DFT results

We ran DFT (r2SCAN) on tetragonal SiO2 (silica) [P4_2/mnm, tetragonal] (rutile structure, uniaxial tensile stress along [110]) (remark: on a k-mesh that may miss the band edges; past the first instability in r2SCAN) and found that its calculated band gap (at 20% tensile strain) is 4.77 eV. We ran ωB97M-V/SMD//B3LYP-D4 with no outer waters and a literature proton hydration energy on the reaction [LaF2(H2O)6]⁺(aq) ⇌ [LaF2(OH)(H2O)5](aq) + H⁺(aq) (remark: this method missed its lab check; the method's mean absolute error on like measurements is 4.1 log units) and found that its pKa at 25 °C is 15.8 and its standard Gibbs energy of reaction at 25 °C is 90.4 kJ/mol. We ran ωB97X-D3(BJ) on gas-phase GeH4 oxidative addition to the (acac)Rh fragment giving (acac)RhH(GeH3) (acac: acetylacetonate) (remark: a species has a lower, rearranged form; the bond is only partly broken in the product) and found that its Ge-H distance (broken bond, in the product) is 1.98 Å, its Ge-H Mayer bond order (broken bond, in the product) is 0.24, its Rh-Ge distance (new bond in the product) is 2.36 Å, its Rh-Ge Mayer bond order (new bond in the product) is 0.87, its Rh-H distance (new bond in the product) is 1.58 Å and its Rh-H Mayer bond order (new bond in the product) is 0.72. We ran r2SCAN-D4//rev-vdW-DF2 on solid Fe(C8H14NO)2 (C8H14NO has SMILES CC([O-])=CC(C)=NC(C)C) (molecular crystal, space group Iba2, 4 formula units per primitive cell) (remark: the same calculation in rev-vdW-DF2 missed its lab check on differences between like compounds) and found that its sublimation enthalpy at 298 K is 124.3 kJ/mol. When N replacing O in ferroelectric orthorhombic hafnium oxide (oxygen site having 4 hafnium neighbours, mean distance 2.18 Å, excess of spin-up over spin-down worth 0 μB at charge +7 and 1 μB at charge +6) is calculated with DFT (r2SCAN) (remark: it has rearranged away from the named sites; one charge is never the lowest (negative U); an unsure charge correction; one vibration describes it poorly; a lower structure may be missing; from an extrapolated curve; such values missed their lab check), the Huang Rhys factor (charge +7, from the geometry of charge +6) is 42 and the Huang Rhys factor (charge +6, from the geometry of charge +7) is 180. We ran hybrid DFT (HSE06) on the Mn-P pair (Mn(Ga)–P(N)) in GaN (gallium nitride) (charge 0, spin 2, about C3v symmetry, nucleus: Ga with 3 N at 1.93 to 1.94 Å and 1 P at 2.24 Å, 3.74 Å from the atom with the most spin, mean of 3 alike) (remark: the isotropic part lacks core polarization) and found that its principal ⁶⁹Ga hyperfine value (smallest in size) is 11.2 MHz, its principal ⁶⁹Ga hyperfine value (middle in size) is 11.3 MHz and its principal ⁶⁹Ga hyperfine value (largest in size) is 14.7 MHz. We ran RPBE//r2SCAN+rVV10 on the reaction NH3(g) → N(surface) + 3/2 H2(g) on Si(100) slab with N surface coverage of 6.8 atoms per square nanometre, built from the bare p(2×2) surface with buckled dimers (1.18 nm² supercell) (remark: r2SCAN+rVV10 missed its lab check on metals; a rebuilt layer, which a real surface needn't reach) and found that its mean reaction energy (from zero up to this coverage) is -0.02 eV. We ran LAK on r2SCAN geometries on an O atom (bonded to 3 In and 1 Ga; 2.60 Å from the defect) at an O vacancy holding one H (charge +1; as H on metal; the missing O was bonded to 1 In, 2 Ga and 1 Zn; nearest metals Ga at 1.8 Å, In at 2.0 Å, Ga at 2.6 Å, Zn at 3.1 Å and Ga at 3.2 Å) in a-InGaZnO (In:Ga:Zn = 3:2:1) (remark: such values missed their lab check; a learned potential made the glass) and found that its quadrupole coupling C_Q of ¹⁷O is 1.64 MHz. We ran harmonic transition-state theory on RPBE//rev-vdW-DF2 on the reaction Ir(C2H4)2(Cp)* → Ir(cyclo[CCHCHCHCH])(C2H4)2* + H* on Ir(211) precovered with 7.7 NH per nm² (1.82 nm² cell) (remark: an adsorbate's ring lies on the surface, and has nearly left its metal; may be too fast, as any rise to the separated fragments isn't counted; the reactant is unbound in this method, so this means little) and found that its log10 of the forward rate constant in s⁻¹ (200 °C) is 13.0, its log10 of the forward rate constant in s⁻¹ (300 °C) is 13.1 and its log10 of the forward rate constant in s⁻¹ (400 °C) is 13.1. When a free-standing (101) film of 6 cation layers cut from tetragonal (P42/nmc) ZrO2 (indexed on a 3.6 × 3.6 × 5.2 Å cell, bare, doped with 1 Be for Zr and 1 O vacancy per 45 Å² cell, dopants in the second cation layer) is calculated with LDA on r2SCAN+rVV10 geometries (remark: not checked against measurements; the doped film is only metastable), the solution energy (taking up wurtzite BeO and giving off monoclinic ZrO2) is 1.685 eV per Be and the change on doping in the vacuum-level step (face near the dopants minus far face) is -0.85 eV. We ran optB88-vdW//rev-vdW-DF2 on Ru(dmpd)2 adsorbed on Ru(0001) precovered with 5.0 H per nm² (1.59 nm² cell, dmpd: 2,4-dimethylpentadienyl) (remark: the same calculation in rev-vdW-DF2 missed its lab check on clean surfaces; the search may have missed a lower arrangement of the layer) and found that its adsorption energy (negative if bound) is -1.32 eV and its change in adsorption energy from the clean surface (positive if weaker) is 0.09 eV. When an extra N atom in amorphous Ru80P20 (mean over cells, without zero-point energy) is calculated with RPBE on rescaled r2SCAN geometries (remark: not checked against measurements; a learned potential made the glass), the solution energy at the most stable site (per atom, from N2 gas) is 0.82 eV. When an In atom (bonded to 6 O at 2.09 to 2.41 Å) in amorphous In-Zn oxide (In:Zn = 1:2) (defect-free, quenched sample 4) is calculated with r2SCAN with semicore states (remark: such values missed their lab check, which had only other elements; a learned potential made the glass), the quadrupole coupling C_Q of ¹¹⁵In is 352 MHz. We ran PBEsol on rescaled r2SCAN geometries on an added boron atom in amorphous Ti60Ni40 (in one cell, at the highest saddle of the easiest endless path, with nearby atoms Ni 1.88, Ni 1.93, Ti 2.17, Ti 2.23, Ti 2.25, Ti 2.41 Å away, without zero-point energy) (remark: not checked against measurements; a most stable site has a host atom moved to another place, and a lower one may have been missed; the chain of hops may not join up in DFT; a learned potential made the glass) and found that its activation energy of diffusion is 2.17 eV. When one Au atom on a free-standing trigonal-prismatic (1H) MoSe2 monolayer with two adjacent Se top-bottom pairs missing is calculated with RPBE on r2SCAN+rVV10 geometries (remark: not checked against measurements; leaving the opening costs more), the barrier to pass through the sheet from where it lands is 1.08 eV. We ran hybrid DFT (HSE06) on Ni replacing Ti in rutile (titanium dioxide) (charge -2, spin 1, about D2h symmetry, nucleus: O with 2 Ti at 1.87 Å and 1 Ni at 2.04 Å, 2.04 Å from the atom with the most spin, mean of 2 alike) and found that its net p spin on the atom (in its PAW sphere) is 0.015 electrons. We ran HSE06 on r2SCAN geometries on AlAs (F-43m) with Zn on 6.25% of the Al sites (1.4×10²¹ cm⁻³) (periodic array of neutral dopants, at the undoped r2SCAN lattice, no spin-orbit coupling) (remark: this method missed its lab check) and found that its optical effective mass of the holes is 0.541 m_e and its unscreened plasma energy is 1.86 eV. We ran PBEsol on HSE06 geometries on an O vacancy with added H (charge +1; 1.7 Å into the amorphous HfO2 from the interface; nearest its centre are H at 0.0 Å, O at 1.0 Å and O at 2.2 Å) in a stack of HfO2 on Si(001) (remark: atoms' shifts narrowly missed their lab check; one small model of the interface; atoms move off their sites; the passivant doesn't stay bonded at the defect) and found that its initial-state O 1s binding-energy shift caused by the defect (one atom 1.0 Å from the defect's centre) is 1.51 eV, its initial-state O 1s binding-energy shift caused by the defect (one atom 2.2 Å from the defect's centre) is 0.26 eV, its initial-state O 1s binding-energy shift caused by the defect (one atom 2.6 Å from the defect's centre) is 0.33 eV, its initial-state O 1s binding-energy shift caused by the defect (one atom 2.7 Å from the defect's centre) is 0.26 eV, its initial-state Si 2p binding-energy shift caused by the defect (one atom 2.7 Å from the defect's centre) is 0.13 eV and its initial-state Hf 4f binding-energy shift caused by the defect (one atom 2.8 Å from the defect's centre) is 0.29 eV. We ran HSE06 on r2SCAN geometries on an O atom (bonded to 3 Ga and 1 Zn; to 3 Ga without the defect; 2.80 Å from the defect) at an O vacancy (charge +2; the missing O was bonded to 2 Ga and 1 Zn; nearest metals Ga at 1.9 Å, Ga at 2.0 Å, Zn at 2.0 Å, Zn at 3.2 Å and Ga at 3.3 Å) in amorphous Ga-Zn-O with Ga:Zn = 2:1 (remark: such values missed their lab check; a learned potential made the glass; includes a lasting rearrangement of the glass; the sign means little, as η is near 1) and found that its quadrupole coupling C_Q of ¹⁷O is -2.90 MHz. When Ba on In's site in bixbyite In2O3 [Ia-3] (S6-symmetric In site, charge -1, no free-carrier scattering, 1e20 defects/cm³) is calculated with HSE06 (partly with r2SCAN force constants) + T-matrix and Boltzmann transport (remark: the same calculation in r2SCAN missed its lab check on dopants that give free carriers; the defect's scattering is probably a little low; rough, as an atom is too loosely held to be harmonic), the reduction of the lattice thermal conductivity at 300 K is 20 % and the added thermal resistivity at 300 K is 19 m K/kW. We ran hybrid DFT (HSE06) on interstitial H near the interface of pseudomorphic Ge on Si(001) (7.3 Å into the Ge from interface 1, bonded to 2 Ge at charge +1, bonded to 1 Ge at charge -1) (remark: one site in one model; a charge may be bound only by the small cell) and found that its net spin moment (charge state 0) is 1 μB, its length of the H atom's shortest bond, to Ge (charge state 0) is 1.654 Å, its intrinsic atomic orbital (IAO) charge of the H atom (charge state 0) is -0.08 e and its largest Hirshfeld spin of one atom, on Ge (charge state 0) is 0.11 μB. We ran LAK on r2SCAN geometries on Si3Ge (P-4m2) with Bi on 3.12% of the Ge sites (3.8×10²⁰ cm⁻³) (ordered alloy, periodic array of neutral dopants, at the undoped r2SCAN lattice, no spin-orbit coupling) (remark: the same calculation in HSE06 missed its lab check; the sampled k-points may miss some valleys) and found that its optical effective mass of the electrons is 0.426 m_e and its unscreened plasma energy is 1.10 eV. When interstitial fluorine in an a-SiO2 stack contacted on both sides by TaN(001) electrodes, with an O excess of 4.0 nm⁻² (interface #1, 1.7 Å from the electrode's outermost atomic layer, 8.0×10¹³/cm²) is calculated with DFT (PBEsol) (remark: one site in one model; only its sign was checked against measurements), the shift of the electron barrier (positive if the effective work function rises) is 0.23 eV. We ran LAK on r2SCAN geometries on an H atom (neighbours Ga at 1.59 Å (which has 4 O); nearest O at 2.64 and 2.69 Å) at an O vacancy holding one H (charge +1; as H on metal; the missing O was bonded to 1 In and 2 Ga; nearest metals Ga at 1.8 Å, In at 2.3 Å, Zn at 2.8 Å, Zn at 2.8 Å and Zn at 3.1 Å) in amorphous In-Ga-Zn oxide (In:Ga:Zn = 1:2:1) (remark: such values missed their lab check, which had only other elements; a learned potential made the glass) and found that its quadrupole coupling C_Q of ²H is 0.069 MHz and its field-gradient asymmetry η is 0.15.